| compound | system | functional | remark | isotropic part of the ²⁹Si hyperfine tensor [MHz] | b(²⁹Si) (A∥ = a + 2b) [MHz] |
|---|---|---|---|---|---|
| Si | rhenium in an interstitial position, charge -1, spin 1, about Td symmetry, nucleus: Si with 4 Si at 2.35 to 2.36 Å, 8.17 Å from the atom with the most spin, mean of 12 alike | HSE06 | sensitive to the k-mesh; the isotropic part lacks core polarization | -3.50 | -0.22 |